Computed values

HSE06 on r²SCAN+rVV10 geometries run on wurtzite GaN with Zn on 6.25% of the cation sites and compensating vacancies on 2.08% of the N sites, stress-free, one quasi-random Ga45Zn3N47 cell, uniform polarization reversal through the layered hexagonal structure finished: calculated band gap (at the transition state) = 1.6 eV
ωB97M-V with measured sublimation enthalpies run on reaction Ir(cod)Cp(g) + 13 HCOOH(g) → Ir(s) + 26 CO(g) + 43/2 H2(g), cod: 1,5-cyclooctadiene (remark: this method missed its lab check) finished: reaction enthalpy at 298 K = 20.30 eV
HSE06 + Boltzmann transport with a constant mean free path run on SrNi2Sb2 [I4/mmm, No. 139], r2SCAN structure (remark: the same calculation in r2SCAN missed its lab check) finished: ordinary weak-field Hall coefficient at 295 K (negative if electron-like) (field along a) = 1.71 ×10⁻¹⁰ m³/C, ordinary weak-field Hall coefficient at 295 K (negative if electron-like) (field along c) = -0.573 ×10⁻¹⁰ m³/C, ordinary weak-field Hall coefficient at 295 K (negative if electron-like) (averaged over directions) = 0.946 ×10⁻¹⁰ m³/C
a collision-limit estimate on CCSD(T)//PBE0-D3(BJ) run on gas-phase reaction Zr(MeCp)Me3 → Zr(MeCp)Me2 + Me (remark: not checked against measurements) finished: log10 of an upper bound on the high-pressure rate constant in s⁻¹ (200 °C) = -14.8, log10 of an upper bound on the high-pressure rate constant in s⁻¹ (300 °C) = -9.0, log10 of an upper bound on the high-pressure rate constant in s⁻¹ (400 °C) = -5.0
transition-state theory on r²SCAN+rVV10 run on GaP(001)-2×2:H, reaction InCH3(g) + H* → InH(CH3)* (insertion in a surface bond) at a surface P atom, one H on each dimer, 1.18 nm² cell (remark: not checked against measurements) finished: log10 of the rate of crossing the barrier in s⁻¹ (from the gas at 1 Torr, per free site, 400 °C) = 3.6, log10 of the rate of crossing the barrier in s⁻¹ (from the gas at 1 Torr, per free site, 550 °C) = 3.5, log10 of the rate of crossing the barrier in s⁻¹ (from the gas at 1 Torr, per free site, 700 °C) = 3.4, log10 of the rate constant of crossing the barrier in s⁻¹ (from the adsorbed state, 400 °C) = 9.5, log10 of the rate constant of crossing the barrier in s⁻¹ (from the adsorbed state, 550 °C) = 10.2, log10 of the rate constant of crossing the barrier in s⁻¹ (from the adsorbed state, 700 °C) = 10.7
r²SCAN+rVV10//rev-vdW-DF2 run on CH2NH2* dissociation into CH2* and NH2* on Mo(110) (remark: not checked against measurements) finished: reaction energy (each species adsorbed separately) = -1.02 eV
r²SCAN-D4//ωB97X-D3(BJ) run on gas-phase dissociative ionization e⁻ + Rh(EtCp)(CO)2 → Rh(CO)2⁺ + EtCp + 2 e⁻ (remark: not checked against measurements; a ground state's spin is unsure) finished: thermochemical threshold energy at 0 K = 11.71 eV
rev-vdW-DF2//r²SCAN+rVV10 run on bare Rh(111) surface, reaction SiH3(NiPr2) → SiH3* + NiPr2* (dissociative adsorption), 0.99 nm² cell (remark: not checked against measurements; crowded by its periodic images; its electronic state is in doubt; other bonds change too; r2SCAN+rVV10's magnetism here may be an artefact) finished: reaction energy (from the separated reactants to the product) = -3.20 eV
r²SCAN+rVV10 run on a-HfO2 (6.7 OH/nm²), reaction O-H* + Hf(NMe2)4 → O-Hf(NMe2)3* + HNMe2 (Hf(NMe2)4 = tetrakis(dimethylamido)hafnium) at a full inhibitor layer of chlorotrimethylsilane (bound by SiMe3Cl + H* → SiC3H9* + HCl; 2.5 per nm²), less one molecule per cell,, 1.19 nm² cell (remark: not checked against measurements; one patch of a glass that a learned potential made) finished: reaction energy (from the separated reactants to the adsorbed products) = -1.73 eV, reaction energy (from the separated reactants to the separated products) = -1.46 eV
LDA on r²SCAN+rVV10 geometries run on (11-20) 180° domain wall in R3c LiNb0.636Ta0.364O3, the Y wall, one random arrangement of 220 sites (remark: not checked against measurements) finished: wall energy = 96 mJ/m², mean barrier for the wall to move one step, held flat = 28 mJ/m²
rev-vdW-DF2 run on the reaction NiCp(NO)(g) + 2 SiH4(g) → NiSi2(s) + CpH(g) + H2(g) + NH3(g) + H2O(g) (remark: this method missed its lab check, putting depositions too far uphill) finished: electronic reaction energy = -4.63 eV, reaction free energy with each gas at 1 bar (200 °C) = -4.78 eV, reaction free energy with each gas at 1 bar (300 °C) = -4.90 eV, reaction free energy with each gas at 1 bar (400 °C) = -5.01 eV
PBEsol on HSE06 geometries run on wurtzite ZnO, Sn-vacancy pair (Sn_Zn–v_Zn), charge +1, spin 1/2, about C1 symmetry, nucleus: Zn with 4 O at 1.93 to 2.01 Å, 2.01 Å from the atom with the most spin (remark: the isotropic part lacks core polarization) finished: isotropic ⁶⁷Zn hyperfine coupling a = -12.9 MHz, axial ⁶⁷Zn hyperfine coupling b (A∥ = a + 2b) = 2.55 MHz
rev-vdW-DF2 run on reaction cyclo[C(CH2CH3)(SiH3)CHCHCHCH]* → cyclo[C(CH2CH3)(SiH2)CHCHCHCH]* + H* on Ni/Si-terminated NiSi(010) (axes b < a < c) finished: Si-H distance in the transition state (breaking bond) = 2.17 Å, magnitude of the transition state's imaginary frequency (rigid slab) = 443 cm-1, net Bader charge on the adsorbate in the transition state = -1.22 e, zero-point correction to the forward barrier = -0.05 eV
r²SCAN+rVV10//rev-vdW-DF2 run on the reaction Al(CH3CH(CH2)CH3)2Cl* → Al(CH3CH(CH2)CH3)2* + Cl* on Al/Rh-terminated RhAl(110) (remark: the same calculation in rev-vdW-DF2 missed its lab check; an adsorbate has partly split) finished: activation barrier from the adsorbed reactant = 0.27 eV
ωB97M-V//ωB97X-D3(BJ) run on gas-phase dissociative ionization e⁻ + Al(nPr)Cl → Al(nPr)⁺ + Cl + 2 e⁻ (remark: not checked against measurements) finished: thermochemical threshold energy at 0 K = 10.89 eV
PBEsol + Landauer transport run on hcp-Ru(0001)/CrB-type-ZrAl(001) interface, listed from the bottom up, matched at 8:3 surface cells, strained by up to 2.8%, each crystal's close-packed rows turned from the last one's by 9° (remark: the same calculation in r2SCAN missed its lab check on sharp joins of pure metals; an idealized interface) finished: specific resistance = 2.54 fΩ m², mean electron reflection probability (incident from the lower Ru) = 85.3 %, mean electron reflection probability (incident from the upper ZrAl) = 37.5 %, Landauer conductance per area = 0.2417 ×10¹⁵ S/m²
r²SCAN+rVV10 run on a 4-atom Co cluster on graphene, lowest form found, unreacted with the surface (remark: this method missed its lab check; the reference is hcp Co, though this method puts fcc lower) finished: energy per atom relative to the bulk metal = 2.66 eV
ωB97M(2)//PBE0-D3(BJ) run on gas-phase reaction Zr(OMe)3(OEt) → Zr(OMe)3 + OEt (remark: not checked against measurements) finished: bond dissociation enthalpy at 298 K = 469.1 kJ/mol
LDA on r²SCAN+rVV10 geometries run on a free-standing (-111) film of 6 cation layers cut from monoclinic (P21/c) Hf0.5Zr0.5O2, Hf and Zr in alternate planes, bare, doped with 1 Sr for Hf and 1 O vacancy per 44 Å² cell, dopants in the outermost cation layer (remark: not checked against measurements) finished: solution energy (taking up rock-salt SrO and giving off monoclinic HfO2) = -0.965 eV per Sr, change on doping in the vacuum-level step (face near the dopants minus far face) = -1.26 eV
rev-vdW-DF2 run on sublimation Zr2(C6H15NSi)2(NMe2)4(s) → Zr2(C6H15NSi)2(NMe2)4(g) (C6H15NSi has SMILES CC(C)(C)[Si](C)(C)[N-2]), molecular crystal, space group P21/c, 2 formula units per primitive cell (remark: this method missed its lab check on differences between like compounds) finished: change in zero-point energy on sublimation = -3.7 kJ/mol
PBE0-D3(BJ)//ωB97X-D3(BJ) run on gas-phase dissociation AlCl2(OMe) → AlCl2 + OCH3 (remark: not checked against measurements) finished: bond dissociation energy at 0 K = 4.53 eV
PBEsol ΔSCF on r²SCAN+rVV10 geometries run on bare TiN(100), C atom (bonded to 3 H and In; one of 3 alike) of intact adsorbed InMe3, coverage 0.86 per nm² (remark: its lab check passed, but had no case like this; the hole is probably overscreened in this small cell) finished: core-level C 1s binding energy (from the Fermi level, calibrated to one measured line) = 284.50 eV
rev-vdW-DF2 run on gaseous ZnC7H15NO, the monomer of Zn3(C6H12NO)3(Me)3 (C6H12NO has SMILES CC([O-])=NC(C)(C)C), from the crystal with space group P-1, 2 formula units per primitive cell finished: dipole moment = 3.27 D
HSE06 on r²SCAN geometries run on amorphous In-Ga oxide (In:Ga = 3:1), In atom (neighbours O at 2.11, 2.13, 2.14, 2.18, 2.22 and 2.28 Å; nearest metal In at 3.16 Å; 2.71 Å from the defect) at interstitial H (charge +1; as a hydroxyl; nearest metals In at 2.4 Å, Ga at 2.7 Å, In at 2.7 Å, In at 2.8 Å and In at 2.9 Å) (remark: such values missed their lab check, which had only other elements; a learned potential made the glass) finished: quadrupole coupling C_Q of ¹¹⁵In = 195 MHz, field-gradient asymmetry η = 0.68